Simulation summary

[PET-OMAD-S (machine-learned potential)] Ca3SnTe4 (space group I-42m, #121) (remark: without LO-TO splitting): highest phonon wavenumber at q = 0 (without LO–TO splitting) = 187 cm^-1